[scalar-relativistic r²SCAN] He–Te pair (neutral atoms, isolated), lowest of the calculated electronic states: energy of the second-lowest electron configuration found relative to the lowest at r = 1.8 Å = 0.33 eV, energy of the second-lowest electron configuration found relative to the lowest at r = 2 Å = 0.40 eV, energy of the second-lowest electron configuration found relative to the lowest at r = 2.2 Å = 0.70 eV, energy of the second-lowest electron configuration found relative to the lowest at r = 2.4 Å = 0.42 eV, energy of the second-lowest electron configuration found relative to the lowest at r = 2.6 Å = 0.25 eV, energy of the second-lowest electron configuration found relative to the lowest at r = 2.8 Å = 0.15 eV